Formula; Space group; Case; Method; Result
Li3AlGeO5; Pna21; -; DFT (r2SCAN); "spontaneous polarisation 85.3 μC/cm²; switching energy barrier ΔE (upper limit) 57.7 meV atom⁻¹; polar double-well depth (upper bound) 53.6 meV atom⁻¹; upper bound on the ideal switching field 30.2 MV/cm; excess energy of the non-polar reference phase over the polar crystal 53.6 meV atom⁻¹"
TeSeO; P21/m; mobile electrons; r2SCAN with spin–orbit coupling; "Seebeck coefficient (1e+18 cm⁻³ doping, 600 K) -563 μV K⁻¹; Seebeck coefficient (1e+19 cm⁻³ doping, 600 K) -367 μV K⁻¹; Seebeck coefficient (1e+20 cm⁻³ doping, 600 K) -189 μV K⁻¹; Seebeck coefficient (1e+21 cm⁻³ doping, 600 K) -85 μV K⁻¹"